Computed values

At the RPBE on r²SCAN geometries level, Al dissolved in TiN [Fm$\bar{3}$m] (chemical potentials bounded by the elemental phases or spontaneous vacancy formation, competing compounds not considered) (remark: not checked against measurements) shows an activation energy for interstitial diffusion at equilibrium under Ti-rich conditions, referenced to the most stable site of 8.84 eV and an activation energy for interstitial diffusion at equilibrium under N-rich conditions, referenced to the most stable site of 10.60 eV.
According to LAK ΔSCF on r²SCAN geometries, a Zn atom (neighbours O at 1.95, 1.97 and 2.03 Å; H at 1.61 Å; nearest metal Zn at 2.80 Å; 1.61 Å from the defect) at interstitial H (charge -1; as H on metal; nearest metals Zn at 1.6 Å, Zn at 1.9 Å, In at 2.5 Å, Zn at 2.7 Å and In at 2.8 Å) in amorphous InGaZnO4 (cooled at 3 K/ps) (remark: not checked against measurements; a learned potential made the glass; usually not the lowest form at this charge; includes a lasting rearrangement of the glass; without the cell's charged background, about 0.2 eV higher per unit of positive charge) has a XPS chemical shift ΔE$_{b}$ of the Zn 2p level relative to its mean in the defect-free film of -0.14 eV.
At the r²SCAN+rVV10 on rescaled r²SCAN geometries level, S in an interstitial position in Cu [Fm$\bar{3}$m] (p(H$_{2}$S) = p(H$_{2}$) = 1 bar, assuming no compound formation) (remark: not checked against measurements) shows a log₁₀ solubility of S (S/host atomic ratio) at 100 °C of -41.4, a log₁₀ solubility of S (S/host atomic ratio) at 400 °C of -24.0 and a log₁₀ solubility of S (S/host atomic ratio) at 800 °C of -15.8.
At the r²SCAN+rVV10 level, P42/nmc tetragonal HfO$_{2}$ containing 12.5% titanium on the metal sites (coherent with the (111) plane of the polar phase at 0% biaxial strain, in its own most stable orientation, one SQS supercell (Hf$_{28}$Ti$_{4}$O$_{64}$)) (remark: not checked against measurements; the tetragonal cell is distorted, and is tetragonal only on average) shows a shortest pseudocubic lattice parameter of 5.027 Å, a pseudocubic lattice parameter b$_{pc}$, with a$_{pc}$ ≤ b$_{pc}$ ≤ c$_{pc}$ of 5.057 Å and a longest pseudocubic lattice constant of 5.211 Å.
At the r2SCAN meta-GGA level, interstitial O in amorphous In-Ga-Zn oxide (In:Ga:Zn = 3:1:2) (mean over sites) (remark: a learned potential made the glass; not checked against measurements, and a related check on crystals missed; the RPA puts such levels lower in energy) shows a (0/2-) level's depth below the conduction band minimum of 0.58 eV.
At the ωB97M-V//PBE0-D3(BJ) level, the gas-phase reaction Sb(SH)3 → Sb(SH)2 + SH (remark: not checked against measurements) shows a bond dissociation enthalpy at 298 K of 247.4 kJ mol⁻¹, a Δ$_{r}$G (298 K, 1 bar) of 203 kJ mol⁻¹, a Δ$_{r}$G (500 K, 1 bar) of 173 kJ mol⁻¹ and a Δ$_{r}$G (700 K, 1 bar) of 143 kJ mol⁻¹.
According to rev-vdW-DF2//r²SCAN+rVV10, the reaction C2H4(g) → C2H4* (addition to dangling bonds; one C atom bonds to each site) at the two atoms of one dimer (bare Si and bare Si) on bare Si(001)-2×1 surface (periodic surface cell, 2.36 nm²) (remark: not checked against measurements) has a reactant adsorption energy (negative if bound) of -0.74 eV and an E$_{rxn}$ (product vs. separated reactants) of -2.07 eV.
At the HSE06 ΔSCF on r²SCAN geometries level, the S-H pair ($\mathrm{S_{O}}$–$\mathrm{H_{i}}$) in monoclinic HfO$_{2}$ (charge -1, on the O site with 3 Hf at 2.04 to 2.14 Å, atom: Hf with 1 H at 1.91 Å, 6 O at 2.04 to 2.38 Å and 1 S at 2.38 Å, 1.9 Å from the defect) (remark: such values missed their lab check, which had only other elements; the frozen core may make Hf's shifts 10 to 20% too large) shows a Hf 4f core-level shift relative to the perfect crystal of -1.06 eV.